Simulation summary

Calculations on cubic Zr6Pd16Ga7 (space group Fm-3m, cubic) with r²SCAN yield a net magnetic moment of 0.0 μB/atom.
With r²SCAN, we obtain for trigonal NaMg2Sc2Zr2N3 (space group P-3m1, trigonal) (remark: the magnetic order is undecided) a net magnetic moment of 0.1 μB/atom.
With r²SCAN, we obtain for rhombohedral K8W3S7 (space group R-3, rhombohedral) a net magnetic moment of 0.0 μB/atom.
Calculations on orthorhombic Tl2Ti2O5 (space group Pbam, orthorhombic) with r²SCAN yield a net magnetic moment of 0.0 μB/atom.
Calculations on trigonal MgGaGeN3 (space group P3m1, trigonal) with r²SCAN yield a net magnetic moment of 0.0 μB/atom.
Calculations on orthorhombic ZnRe2N4 (space group Pnnm, orthorhombic) with r²SCAN yield a net magnetic moment of 0.0 μB/atom.
With HSE06, we obtain for rhombohedral BaMn15S16 (space group R-3m, rhombohedral) a net magnetic moment of 0.2 μB/atom.
With r²SCAN, we obtain for orthorhombic AlZr12Sn2RuO32 (space group Fmm2, orthorhombic) a net magnetic moment of 0.0 μB/atom.
Calculations on tetragonal Cs2Rb6K6Si4Te3F24 (space group I-4m2, tetragonal) with r²SCAN yield a net magnetic moment of 0.0 μB/atom.
With r2SCAN+rVV10, we obtain for ThOs2Si (space group Cmcm) a net magnetic moment of 0.0 μB/atom.
Calculations on cubic Hf4Pt4InSb3 (space group P-43m, cubic) with r²SCAN yield a net magnetic moment of 0.0 μB/atom.
With r2SCAN+rVV10, we obtain for SbB3N3F3 (space group P21) a net magnetic moment of 0.0 μB/atom.
Calculations on ZrNb2Cl6 (space group P-1) with r2SCAN+rVV10 yield a net magnetic moment of 0.0 μB/atom.
Calculations on Sc4Pb3 (space group I-43d) with r²SCAN yield a net magnetic moment of 0.0 μB/atom.
Calculations on MoO2Cl2 (space group Fmm2) with r2SCAN+rVV10 yield a net magnetic moment of 0.0 μB/atom.
Calculations on triclinic Ba3V6O17(O2) (space group P1, triclinic) with r2SCAN0 yield a net magnetic moment of 0.0 μB/atom.
Calculations on RePt (space group P-3m1) with r²SCAN yield a net magnetic moment of 0.0 μB/atom.
With r2SCAN+rVV10, we obtain for hexagonal YZnAsO (space group P63mc, hexagonal) a net magnetic moment of 0.0 μB/atom.
With r²SCAN, we obtain for orthorhombic Tm2ZrNi2 (space group Pnnm, orthorhombic) (remark: 4f moments left out) a net magnetic moment of 0.0 μB/atom.
With r2SCAN+rVV10, we obtain for orthorhombic Ra2Ta2O7 (space group Cmcm, orthorhombic) a net magnetic moment of 0.0 μB/atom.
With r2SCAN+rVV10, we obtain for Cs5BiHfO3 (space group Cmc21) a net magnetic moment of 0.0 μB/atom.
With r²SCAN, we obtain for orthorhombic AcInGe (space group Cmcm, orthorhombic) a net magnetic moment of 0.0 μB/atom.
With r2SCAN+rVV10, we obtain for PbHg26Cd6Se32 (space group P-43m) a net magnetic moment of 0.0 μB/atom.
Calculations on NaZnGe (space group P4/nmm) with r²SCAN yield a net magnetic moment of 0.0 μB/atom.
Calculations on monoclinic BeSnAsP (space group Cc, monoclinic) with HSE06 yield a net magnetic moment of 0.0 μB/atom.
With PBEsol, we obtain for orthorhombic Sc2BeAs (space group Pmmn, orthorhombic) a net magnetic moment of 0.0 μB/atom.
Calculations on cubic PbMg8Hf7F48 (space group Fm-3m, cubic) with r²SCAN yield a net magnetic moment of 0.0 μB/atom.
With r²SCAN, we obtain for NiAl (space group Cmcm) a net magnetic moment of 0.0 μB/atom.
With r²SCAN, we obtain for trigonal LiZn8Zr9N18 (space group P3m1, trigonal) a net magnetic moment of 0.0 μB/atom.
Calculations on trigonal Tb4Zr2N5 (space group P-3m1, trigonal) with r²SCAN (remark: 4f moments left out) yield a net magnetic moment of 0.0 μB/atom.
Calculations on hexagonal DyCuO2 (space group P63/mmc, hexagonal) with r²SCAN (remark: 4f moments left out) yield a net magnetic moment of 0.0 μB/atom.
With r²SCAN, we obtain for tetragonal Ba2ZrSe2S2 (space group I4/mmm, tetragonal) a net magnetic moment of 0.0 μB/atom.